According to HSE06@PBE, a two-dimensional structure of Si2Ge2H (outermost H replaced by Cl) has a VBM depth below vacuum of 5.93 eV.
According to HSE06@PBE, the (100) surface of tetragonal ZrSiO4 (I-4m2, tetragonal) (film thickness 9.3 Å) has a VBM depth below vacuum of 6.64 eV.
At the PBE level, the (11-20) surface of rhombohedral RbLaO2 (R-3m, rhombohedral) (film thickness 5.6 Å) shows a VBM depth below vacuum of 2.81 eV.
According to PBEsol, the (100) surface of theta-Al2O3 (film thickness 5.8 Å) has a VBM depth below vacuum of 7.04 eV.
According to HSE06, the (10-10) surface of wurtzite AlAs (film thickness 3.4 Å) has a VBM depth below vacuum of 6.11 eV. As measured, AlAs (F-43m) has an ionisation energy of 6 eV.
At the r2SCAN+rVV10 level, the (11-20) surface of rhombohedral NaYAsBr (R3m, rhombohedral) (film thickness 8.2 Å) shows a VBM depth below vacuum of 4.41 eV.
At the HSE06@PBE level, a sheet of W2MoS6 shows a VBM depth below vacuum of 5.93 eV.
According to PBEsol, the (110) surface of thortveitite (Sc2Si2O7) (C2/m, monoclinic) (film thickness 15.2 Å) has a VBM depth below vacuum of 7.22 eV.
At the PBEsol level, the (11-20) surface of rhombohedral CsAsF6 (R-3, rhombohedral) (film thickness 11.1 Å) shows a VBM depth below vacuum of 9.11 eV.
At the HSEsol level, a two-dimensional structure of In6Te5S (remark: doubtful) shows a VBM depth below vacuum of 6.11 eV.
At the PBEsol+D3(BJ) level, the (010) surface of monoclinic Cu2GeSe3 (Cc, monoclinic) (film thickness 17.9 Å) shows a VBM depth below vacuum of 4.82 eV.
According to LDA, a two-dimensional structure of monoclinic Bi3SbTe6 (Cm, monoclinic) (1 monolayer) has a VBM depth below vacuum of 5.45 eV.
At the HSEsol level, a sheet of W2Se3S (remark: doubtful) shows a VBM depth below vacuum of 5.53 eV.
At the r2SCAN level, a two-dimensional structure of Ga2TeS shows a VBM depth below vacuum of 5.82 eV.
At the PBE level, a two-dimensional structure of BiOCl shows a VBM depth below vacuum of 7.50 eV.
At the PBEsol level, a film with its surfaces parallel to the (100) planes of SnSiO4 (≈9-Å-thick layer, indices in the ordered crystal's lattice basis) shows a VBM depth below vacuum of 7.42 eV.
At the revPBE+D3 level, a sheet of In4Se3S (C2/m) (2 layers) shows a VBM depth below vacuum of 5.42 eV.
According to rev-vdW-DF2, the (11-20) surface of trigonal CdHgS2 (P3m1, trigonal) (film thickness 6.2 Å) has a VBM depth below vacuum of 6.11 eV.
According to LDA, the (001) surface of baddeleyite-type TaNO (film thickness 5.1 Å) has a VBM depth below vacuum of 7.16 eV.
According to PBE, a sheet of Ga2SeS (remark: doubtful) has a VBM depth below vacuum of 5.97 eV.
According to revPBE+D3(BJ), a two-dimensional structure of rhombohedral BiSbTe3 (R3m, rhombohedral) (layer count 3) (remark: doubtful) has a VBM depth below vacuum of 4.57 eV.
According to HSE06, the (11-20) surface of trigonal In2PSb (P3m1, trigonal) (film thickness 4.4 Å) has a VBM depth below vacuum of 5.65 eV.
According to PBE+D3(BJ), a two-dimensional structure of orthorhombic AuAlSe2 (Pmn2_1, orthorhombic) (1 monolayer) (remark: doubtful) has a VBM depth below vacuum of 5.18 eV.
At the PBE level, the (110) surface of cubic AlN (F-43m, cubic) (film thickness 6.2 Å) shows a VBM depth below vacuum of 5.72 eV. Measurements on AlN (P63mc) find an ionisation energy of 9.5 eV (air-exposed epitaxial film, unchanged after sputter and anneal, synchrotron ARUPS).
According to r2SCAN, a film with its surfaces parallel to the (110) planes of K2SiF6 (approx. thickness 12 Å, Br instead of the outermost F) has a VBM depth below vacuum of 4.31 eV.
According to PBE+U, the (110) surface of beta-Mn2V2O7 (C2/m, monoclinic) (film thickness 15.3 Å) has a VBM depth below vacuum of 5.79 eV. Experiment gives Mn2V2O7 (phase not stated) an ionisation energy of 5.5 eV (n-type film, UPS).
At the PBEsol level, the (010) surface of orthorhombic GaAl2As3 (Imm2, orthorhombic) (film thickness 18.1 Å) shows a VBM depth below vacuum of 5.18 eV.
According to PBE, the (100) surface of HfO2 (Pca21) (7.9 Å film) has a VBM depth below vacuum of 7.04 eV.
At the vdW-DF-C09 level, a film with its surfaces parallel to the (100) planes of MgSiO3 (slab thickness of about 12 Å, indexed in the ordered cell, O atoms nearest the surface replaced with Se) shows a VBM depth below vacuum of 4.16 eV.
According to HSE06@PBE, Si substituting for B in a sheet of BN (1 in 16) (remark: doubtful) has a VBM depth below vacuum of 5.09 eV.
At the PBE level, a film with its surfaces parallel to the (010) planes of Cd2SnO4 (film thickness ~10 Å) shows a VBM depth below vacuum of 5.87 eV.
At the PBEsol level, the (100) surface of monoclinic MgZn5O6 (C2, monoclinic) (film thickness 9.7 Å) shows a VBM depth below vacuum of 6.15 eV.